| Formula | Space group | Case | Method | Remark | Result | lab value |
|---|---|---|---|---|---|---|
| monoclinic magnesium cadmium beryllium telluride (MgCdBe2Te4) | Pc, #7 | - | r²SCAN+rVV10 | - | enthalpy of formation -0.59 eV per atom | - |
| monoclinic Cu3ZnTi24Se48I | Pm, #6 | - | r²SCAN+rVV10 | - | enthalpy of formation -1.20 eV per atom | - |
| CsSnI3 | P4/mbm | (111) surface | r²SCAN+rVV10 | - | specific surface energy 0.20 J/m^2 | - |
| orthorhombic Ti10Si5Te2 | Ccce, #68 | - | r2SCAN | - | rigidity modulus 78 GPa; Young's modulus E 194 GPa | - |
| W2Se3S | R3m | - | r2SCAN | - | net magnetization 0.00 μ_B/atom | - |
| hexagonal LaTiClF6 | P63/mmc, #194 | - | derived from HSE06, and from the study of self-trapping (r²SCAN, with the carrier's self-interaction removed), with any spin-orbit correction | - | calculated Eg (incl. any SOC shift) − small electron polaron level depth 1.42 eV | - |
| LaRhO3 | Cmcm | - | HSE06 | - | calculated minimum direct band gap 2.55 eV; calculated E_gap with SO coupling 2.52 eV; mass per unit volume 7.91 g/cm3; formation energy ΔEcp relative to the most competing phases 71 meV atom⁻¹ | LaRhO3 (Pnma): band gap 1.35 eV; LaRhO3 (perovskite, Pnma): band gap 1.6 eV (approximate value), density 7.866 g/cm³ (from unit-cell volume) |
| tetragonal rubidium calcium hydride (Rb2CaH4) | I4/mmm, #139 | - | r2SCAN | - | enthalpy of formation -0.43 eV per atom | - |
| tetragonal TlY(C2O4)2·4H2O | I41/a, #88 | - | r2SCAN | - | calculated band-gap energy 3.18 eV | - |
| β-tin Ge | I41/amd | - | r2SCAN | - | net magnetization 0.00 μ_B/atom | - |
| monoclinic yttrium bismuth sulfide (YBi7S12) | P21/m, #11 | - | r²SCAN+rVV10 | - | rigidity modulus 22 GPa; Young's modulus E 56 GPa | - |
| Zr2CdB3 | P-3m1 | - | r2SCAN | - | net magnetization 0.00 μ_B/atom | - |
| orthorhombic W2Mn4Fe8Si4Bi5 | Cmmm, #65 | - | r2SCAN | - | enthalpy of formation 0.12 eV per atom | - |
| Ba3SrO4 | R-3m | - | r2SCAN | - | mass per unit volume 5.79 g/cm3; formation energy ΔEcp relative to the most competing phases 18 meV atom⁻¹; atomization energy per atom 5.20 eV per atom | - |
| trigonal Pa5Co22Sn3 intermetallic | P3m1, #156 | - | r2SCAN | - | net magnetization 0.90 μ_B/atom | - |
| triclinic zinc tantalum oxide (ZnTaO3) | P-1, #2 | - | r2SCAN | no self-trapped carrier was found | electron self-trapping energy 0.00 eV; energy gain from electron self-localization on a metal or metalloid atom 0.00 eV | - |
| YFe4Ge2 | P42/mnm | - | r2SCAN | - | mass per unit volume 7.14 g/cm3; formation energy ΔEcp relative to the most competing phases 69 meV atom⁻¹; atomization energy per atom 4.64 eV per atom; DOS at the Fermi level 0.50 per eV per atom | - |
| hexagonal lanthanum niobium oxide (LaNb7O19) | P-6c2, #188 | - | r2SCAN | - | enthalpy of formation -3.01 eV per atom | - |
| rhombohedral Ni2CuAl5 intermetallic | R-3m, #166 | - | r2SCAN | - | net magnetization 0.00 μ_B/atom | - |
| trigonal K3Pd8Hg intermetallic | P3m1, #156 | - | r2SCAN | - | mass per unit volume 8.36 g/cm3; formation energy ΔEcp relative to the most competing phases 105 meV atom⁻¹; atomization energy per atom 3.00 eV per atom; DOS at the Fermi level 0.82 per eV per atom | - |
| triclinic Cs3Cu2VWTe8 | P-1, #2 | no spin | r²SCAN+rVV10 | - | volume 35.0 Å^3/atom | - |
| monoclinic dinickel germanide | P21/m, #11 | - | r²SCAN, harmonic | - | lowest Γ-point optical phonon frequency (r2SCAN, negative if imaginary) 104 1/cm; frequency of the top phonon branch at Γ at the r2SCAN level, ignoring LO-TO splitting 311 1/cm; lowest r2SCAN phonon frequency at zone-boundary points q = G/2 (negative if imaginary) 33 1/cm; largest imaginary phonon frequency (r2SCAN, given as negative, 0 if none) 0 1/cm; maximum phonon frequency (r2SCAN) 325 1/cm; centre of gravity of the r²SCAN vibrational density of states 187 1/cm | - |
| PbTi2O6 | P-31m | - | HSE06 | - | calculated band-gap energy 2.48 eV | - |
| AgBi5Ta4O18 | Pmc21 | (010) surface | r2SCAN | - | specific surface energy 1.03 J/m^2 | - |
| eta-Hf4Co2N | - | - | r2SCAN | - | bulk modulus B 174 GPa | - |
| Zr3Ni2Zn | Fd-3m | - | r2SCAN | - | mass per unit volume 7.51 g/cm3; formation energy ΔEcp relative to the most competing phases 119 meV atom⁻¹; atomization energy per atom 4.93 eV per atom; DOS at the Fermi level 1.07 per eV per atom | - |
| tetragonal cesium titanium oxide (CsTiO2) | I-42d, #122 | - | r²SCAN+U | - | enthalpy of formation -2.52 eV per atom | - |
| tetragonal YAgSn2 intermetallic | P4/mmm, #123 | (110) face | r2SCAN | - | vacuum work function 3.98 eV | - |
| orthorhombic PdBi3 intermetallic | Cmce, #64 | no spin | r2SCAN | - | volume 27.1 Å^3/atom | - |
| rhombohedral Li2PbTeO6 | R-3, #148 | - | HSE06 | - | calculated minimum direct band gap 3.45 eV; calculated E_gap with SO coupling 3.40 eV | - |
| orthorhombic PbLa31O32Se8S16 | Pmm2, #25 | - | r2SCAN | - | enthalpy of formation -3.07 eV per atom | - |
| hexagonal tungsten(IV) telluride | P-62c, #190 | - | r²SCAN+D4 | - | net magnetization 0.00 μ_B/atom | - |